LaPd2Ge in Pnma by r²SCAN → elastic modulus c44 19.0 GPa, elastic modulus c55 42.6 GPa, elastic modulus c66 29.1 GPa
triclinic Cr3Na4O14U in P-1 by r²SCAN → elastic modulus c24 6.7 GPa, elastic modulus c25 0.7 GPa, elastic modulus c26 -3.0 GPa, elastic modulus c34 7.1 GPa, elastic modulus c35 -10.5 GPa, elastic modulus c36 -7.3 GPa
triclinic C8H8Cl2O4S in P-1 by r2SCAN+rVV10 → elastic modulus c45 1.5 GPa, elastic modulus c46 -0.9 GPa, elastic modulus c56 -0.5 GPa
monoclinic AgNi2Sc8 in C2/m by r²SCAN → elastic modulus c46 3.4 GPa
tetragonal Te4V in P4/mcc by r2SCAN+rVV10 → elastic modulus c11 90.8 GPa, elastic modulus c12 23.3 GPa, elastic modulus c13 4.6 GPa, elastic modulus c33 80.0 GPa, elastic modulus c44 9.6 GPa, elastic modulus c66 33.2 GPa
TbCuS2 in P21/c by r²SCAN → elastic modulus c44 49.0 GPa, elastic modulus c55 41.0 GPa, elastic modulus c66 56.2 GPa, elastic modulus c15 6.5 GPa, elastic modulus c25 -0.2 GPa, elastic modulus c35 -7.8 GPa
monoclinic Ca3Cu2Ge4 in C2/m by r²SCAN → elastic modulus c46 -8.7 GPa
Mg2NiCu in Fm-3m by r²SCAN → elastic modulus c11 110 GPa, elastic modulus c12 76.2 GPa, elastic modulus c44 72.5 GPa
monoclinic AgLaSe4Sr2 in P2/m by r2SCAN+rVV10 → elastic modulus c46 4.4 GPa
monoclinic C2NY6 in C2/m by r2SCAN+rVV10 → elastic modulus c46 18.4 GPa
triclinic Ba2MoNdO6 in P-1 by r2SCAN+U → elastic modulus c44 46.5 GPa, elastic modulus c55 49.9 GPa, elastic modulus c66 78.2 GPa, elastic modulus c14 2.5 GPa, elastic modulus c15 -7.5 GPa, elastic modulus c16 -11.3 GPa
monoclinic As4La2YZr in P2/m by r2SCAN+rVV10 → elastic modulus c44 73.8 GPa, elastic modulus c55 73.7 GPa, elastic modulus c66 54.8 GPa, elastic modulus c15 -24.8 GPa, elastic modulus c25 25.3 GPa, elastic modulus c35 -0.6 GPa
monoclinic ClCuSeTe in P21/c by r2SCAN+rVV10 → elastic modulus c44 12.9 GPa, elastic modulus c55 8.7 GPa, elastic modulus c66 26.9 GPa, elastic modulus c15 0.7 GPa, elastic modulus c25 0.8 GPa, elastic modulus c35 -1.5 GPa
hexagonal CPdV2 in P63/mmc by r²SCAN → elastic modulus c11 382 GPa, elastic modulus c12 148 GPa, elastic modulus c13 137 GPa, elastic modulus c33 398 GPa, elastic modulus c44 73.6 GPa
triclinic AgBaF6 in P-1 by r²SCAN → elastic modulus c45 4.5 GPa, elastic modulus c46 2.4 GPa, elastic modulus c56 7.3 GPa
cubic Nb6NiRh in Pm-3 by r²SCAN → elastic modulus c11 377 GPa, elastic modulus c12 116 GPa, elastic modulus c44 65.7 GPa
monoclinic BCuSSe in Cc by r²SCAN → elastic modulus c44 78.6 GPa, elastic modulus c55 77.4 GPa, elastic modulus c66 45.6 GPa, elastic modulus c15 -7.2 GPa, elastic modulus c25 4.9 GPa, elastic modulus c35 -2.5 GPa
triclinic C14H18N4O4S2 in P-1 by r2SCAN+rVV10 → elastic modulus c45 -2.0 GPa, elastic modulus c46 -2.2 GPa, elastic modulus c56 -0.8 GPa
Co3(C2O4)(SeO3)2 in C2/m by r2SCAN+U → elastic modulus c46 0.4 GPa
monoclinic C12H20N2O2 in C2/c by r2SCAN+rVV10 → elastic modulus c44 4.8 GPa, elastic modulus c55 8.9 GPa, elastic modulus c66 5.1 GPa, elastic modulus c15 -1.0 GPa, elastic modulus c25 0.5 GPa, elastic modulus c35 2.1 GPa
trigonal BaOSZn in P3m1 by r²SCAN → elastic modulus c11 101 GPa, elastic modulus c12 47.5 GPa, elastic modulus c13 44.9 GPa, elastic modulus c33 90.0 GPa, elastic modulus c44 28.8 GPa, elastic modulus c14 -14.3 GPa
monoclinic O7P2Pd2 in C2/c by r²SCAN → elastic modulus c11 181 GPa, elastic modulus c12 46.6 GPa, elastic modulus c13 48.9 GPa, elastic modulus c22 61.7 GPa, elastic modulus c23 63.6 GPa, elastic modulus c33 91.7 GPa
orthorhombic CaPdSn2 in Cmcm by r²SCAN → elastic modulus c11 123 GPa, elastic modulus c12 39.6 GPa, elastic modulus c13 71.6 GPa, elastic modulus c22 88.8 GPa, elastic modulus c23 36.3 GPa, elastic modulus c33 95.9 GPa
monoclinic SbSc6Se5 in C2/m by r²SCAN → elastic modulus c44 65.4 GPa, elastic modulus c55 65.6 GPa, elastic modulus c66 46.1 GPa, elastic modulus c15 -26.5 GPa, elastic modulus c25 26.4 GPa, elastic modulus c35 0.1 GPa